{"compound": "rock-salt lead monoselenide", "space_group": "No. 225", "system": "tin at the lead position", "method": "HSE06 hybrid DFT", "remark": "this method missed its lab check", "only stable charge state q [e]": 0.00}
{"compound": "BiSbTe3", "space_group": "No. 10", "system": "molybdenum at the bismuth position, alloy with an ordered atomic arrangement", "method": "r2SCAN+rVV10 with HSE06 band edges", "remark": "a further charge may be stable; this method missed its lab check", "only stable charge state q [e]": 0.00}
{"compound": "ordered Mg0.75Cd0.25Te", "space_group": "No. 215", "system": "interstitial argon, alloy with an ordered atomic arrangement", "method": "r2SCAN+rVV10 with HSE06 band edges", "remark": "a lower state may be missing", "only stable charge state q [e]": 0.00}
{"compound": "MgZn3Se4", "space_group": "P-43m", "system": "Sr on Zn's site, an ordered alloy", "method": "HSE06 hybrid DFT", "only stable charge state q [e]": 0.00}
{"compound": "Zn4SeS3", "space_group": "P-43m", "system": "O on Se's site, an ordered alloy", "method": "r2SCAN with HSE06 band edges", "only stable charge state q [e]": 0.00}
{"compound": "cuprite red copper oxide", "system": "interstitial platinum", "method": "r2SCAN with HSE06 band edges", "remark": "a lower state may be missing; a further charge may be stable", "only stable charge state q [e]": 0.00}
{"compound": "stibnite Sb2S3", "space_group": "Pnma", "system": "interstitial Na", "method": "r2SCAN+rVV10 with HSE06 band edges", "remark": "the carriers may be the host's own; a lower state may be missing; a further charge may be stable", "only stable charge state q [e]": 1}
{"compound": "zinc-blende aluminum monophosphide", "space_group": "No. 216", "system": "interstitial argon", "method": "HSE06 hybrid DFT", "remark": "a lower state may be missing; this method missed its lab check", "only stable charge state q [e]": 0.00}